Compound	Space group	System	Theory	Result
gaseous Cu(dmap)2	-	name: bis(1-dimethylamino-2-propoxo)copper	ωB97X-D3(BJ)	distance from the copper centre to a ligand oxygen atom 1.874 Å; distance from the copper centre to a ligand nitrogen atom 2.062 Å; N–Cu–N interatomic angle 180 degrees; θ_min(N–Cu–O) 87 degrees; largest nitrogen–copper–oxygen bond angle 93 degrees; O–Cu–O interatomic angle 176 degrees
reactant complex of the gas-phase ligand exchange Cu(acac)2 + SiH2Cl2 → Cu(acac)Cl + SiH2ClOC(CH3)(CHC(CH3)(O))	-	doublet; acac: acetylacetonate	ωB97X-D3(BJ)	r(Cu–O) of the scissile bond 1.93 Å; MBO of the Cu–O bond that breaks in the reaction 1.10; r(Si–Cl) of the scissile bond 2.05 Å; MBO of the Si–Cl bond that breaks in the reaction 1.11; separation of the copper and chlorine atoms between which the reaction forms a bond 2.90 Å; Cu–Cl Mayer BO (bond made in the reaction) 0.08
gaseous Cu(OAc)2	-	name: bis(acetato)copper	ωB97X-D3(BJ)	distance from the copper centre to a ligand oxygen atom 1.981 Å; smallest O–Cu–O valence angle 67 degrees; largest O–Cu–O bond angle 180 degrees
gaseous Cu(dmae)	-	dmae: 2-dimethylaminoethoxo	PBE0-D3(BJ)	Cu-O bond length (central atom to ligand) 1.864 Å; Cu-N bond length (central atom to ligand) 2.062 Å; intrinsic atomic orbital charge on the central Cu 0.64 e; Bader charge of the central Cu atom 0.57 e
gaseous Cu(OEt)	-	name: ethoxocopper	ωB97X-D3(BJ)	Cu–O interatomic distance 1.799 Å
the gas-phase protolysis Cu(acac)2 + N2H4 → Cu(NH2NH)(acac) + Hacac	-	Hacac: acetylacetone (enol), acac: acetylacetonate	ωB97X-D3(BJ)	length of the first reactant's copper–oxygen bond undergoing reaction 1.92 Å; Mayer bond order of the first reactant's reacting copper–oxygen bond 1.16; Hirshfeld charge q_Cu in reactant 1 0.65 e; H–N bond length (reacting bond, second reactant) 1.02 Å; MBO of the reacting H–N bond in reactant 2 0.99
gas-phase exchange reaction of copper acetylacetonate, Cu(acac)2, with Zn(C2H5)2 yielding Cu(C2H5)(acac) and Zn(C2H5)(acac)	-	acac: acetylacetonate	ωB97X-D3(BJ)	length of the first reactant's copper–oxygen bond undergoing reaction 1.92 Å; Mayer bond order of the first reactant's reacting copper–oxygen bond 1.16; Hirshfeld charge q_Cu in reactant 1 0.65 e; Zn–C bond length (reacting bond, second reactant) 1.96 Å; MBO of the reacting Zn–C bond in reactant 2 0.97; zinc partial charge in reactant 2 (Hirshfeld scheme) 0.48 e
transition state of the gas-phase ligand exchange Cu(acac)2 + AlH(CH3)2 → CuH(acac) + Al(acac)(CH3)2	-	doublet path, step 1 of 2; acac: acetylacetonate	ωB97X-D3(BJ)	r(Cu–O) of the scissile bond 1.97 Å; MBO of the Cu–O bond that breaks in the reaction 0.75; r(Al–H) of the scissile bond 1.67 Å; MBO of the Al–H bond that breaks in the reaction 0.66; separation of the copper and hydrogen atoms between which the reaction forms a bond 1.88 Å; Cu–H Mayer BO (bond made in the reaction) 0.32
gas-phase ligand exchange Cu(acac)2 + SiH2Cl2 → CuH(acac) + SiHCl2OC(CH3)(CHC(CH3)(O))	-	acac: acetylacetonate	ωB97X-D3(BJ)	length of the first reactant's copper–oxygen bond undergoing reaction 1.92 Å; Mayer bond order of the first reactant's reacting copper–oxygen bond 1.16; Hirshfeld charge q_Cu in reactant 1 0.65 e; Si–H bond length (reacting bond, second reactant) 1.47 Å; MBO of the reacting Si–H bond in reactant 2 0.94; silicon partial charge in reactant 2 (Hirshfeld scheme) 0.35 e
protonolysis reaction CuCl(g) + H2O2(g) → Cu(OOH)(g) + HCl(g)	-	-	ωB97X-D3(BJ)	Cu-O distance (new bond, first product) 1.82 Å; Mayer bond order of the new Cu-O bond in the first product 0.86; Hirshfeld charge of Cu in the first product 0.43 e; H-Cl distance (new bond, second product) 1.28 Å; second-product Mayer bond order for the newly created H–Cl bond 0.99
the gas-phase protolysis Cu(acac)2 + HI → Cu(acac)I + Hacac	-	Hacac: acetylacetone (enol), acac: acetylacetonate	ωB97X-D3(BJ)	length of the first reactant's copper–oxygen bond undergoing reaction 1.92 Å; Mayer bond order of the first reactant's reacting copper–oxygen bond 1.16; Hirshfeld charge q_Cu in reactant 1 0.65 e; H–I bond length (reacting bond, second reactant) 1.61 Å; MBO of the reacting H–I bond in reactant 2 0.99
the gas-phase protolysis Cu(hfac)(vtms) + HCl → Cu(vtms)Cl + Hhfac	-	Hhfac: hexafluoroacetylacetone (enol), hfac: hexafluoroacetylacetonate, vtms: vinyltrimethylsilane, SiC5H12	ωB97X-D3(BJ)	length of the first reactant's copper–oxygen bond undergoing reaction 1.97 Å; Mayer bond order of the first reactant's reacting copper–oxygen bond 0.84; Hirshfeld charge q_Cu in reactant 1 0.46 e; H–Cl bond length (reacting bond, second reactant) 1.28 Å; MBO of the reacting H–Cl bond in reactant 2 0.99
transition state of the gas-phase protolysis Cu(acac)2 + HCOOH → Cu(HCOO)(acac) + Hacac	-	doublet path; Hacac: acetylacetone (enol), acac: acetylacetonate	ωB97X-D3(BJ)	distance between the Cu and O atoms of the bond being broken 2.00 Å; Cu–O Mayer BO (bond being broken) 0.40; distance between the H and O atoms of the bond being broken 1.67 Å; H–O Mayer BO (bond being broken) 0.13; length of the forming Cu–O bond 1.92 Å; Mayer bond index for the forming Cu-O bond 0.71
gaseous Cu(hfac)⁻	-	doublet, anion of: (hexafluoroacetylacetonato)copper	ωB97X-D3(BJ)	distance from the copper centre to a ligand oxygen atom 1.891 Å; O–Cu–O interatomic angle 121 degrees
gaseous Cu(OtBu)	-	-	PBE0-D3(BJ)	Cu-O bond length (central atom to ligand) 1.772 Å; intrinsic atomic orbital charge on the central Cu 0.59 e; Bader charge of the central Cu atom 0.56 e
gas-phase silylation Cu(acac)2 + SiH4 → Cu(SiH3)(acac) + Hacac	-	Hacac: acetylacetone (enol), acac: acetylacetonate	ωB97X-D3(BJ)	length of the first reactant's copper–oxygen bond undergoing reaction 1.92 Å; Mayer bond order of the first reactant's reacting copper–oxygen bond 1.16; Hirshfeld charge q_Cu in reactant 1 0.65 e; H–Si bond length (reacting bond, second reactant) 1.48 Å; MBO of the reacting H–Si bond in reactant 2 0.96
gaseous Cu(OH)2⁺	-	triplet, cation of: dihydroxocopper	ωB97X-D3(BJ)	distance from the copper centre to a ligand oxygen atom 1.789 Å; O–Cu–O interatomic angle 178 degrees
gaseous Cu(dmap)	-	name: (1-dimethylamino-2-propoxo)copper	ωB97X-D3(BJ)	Cu–O interatomic distance 1.887 Å; Cu–N interatomic distance 2.070 Å; θ(N–Cu–O) 96 degrees
gaseous Cu(O2CH)⁺	-	doublet, cation of: (formato)copper	ωB97X-D3(BJ)	distance from the copper centre to a ligand oxygen atom 1.925 Å; O–Cu–O interatomic angle 67 degrees
gaseous Cu(thd)	-	name: (2,2,6,6-tetramethyl-3,5-heptanedionato)copper	ωB97X-D3(BJ)	distance from the copper centre to a ligand oxygen atom 1.909 Å; O–Cu–O interatomic angle 111 degrees
Al	No. 225	Cu_Al-O_i pair, periodic simulation cell of 108 sites	r2SCAN	pair separation r(Cu–O) for the most stable structure identified 3.33 Å
transition state of the gas-phase ligand exchange Cu(acac)2 + Zn(C2H5)2 → Cu(C2H5)(acac) + Zn(C2H5)(acac)	-	doublet path; acac: acetylacetonate	ωB97X-D3(BJ)	distance between the Cu and O atoms of the bond being broken 1.93 Å; Cu–O Mayer BO (bond being broken) 1.01; distance between the Zn and C atoms of the bond being broken 2.05 Å; Zn–C Mayer BO (bond being broken) 0.75; length of the forming Cu–C bond 2.41 Å; Mayer bond index for the forming Cu-C bond 0.30
gaseous Cu(acac)(PH3)	-	acac: acetylacetonato	PBE0-D3(BJ)	Cu-O bond length (central atom to ligand) 1.944 Å; Cu-P bond length (central atom to ligand) 2.109 Å; intrinsic atomic orbital charge on the central Cu 0.67 e; Bader charge of the central Cu atom 0.59 e
gas-phase silylation Cu(hfac)(vtms) + SiH4 → Cu(SiH3)(vtms) + Hhfac	-	Hhfac: hexafluoroacetylacetone (enol), hfac: hexafluoroacetylacetonate, vtms: vinyltrimethylsilane, SiC5H12	ωB97X-D3(BJ)	length of the first reactant's copper–oxygen bond undergoing reaction 1.97 Å; Mayer bond order of the first reactant's reacting copper–oxygen bond 0.84; Hirshfeld charge q_Cu in reactant 1 0.46 e; H–Si bond length (reacting bond, second reactant) 1.48 Å; MBO of the reacting H–Si bond in reactant 2 0.96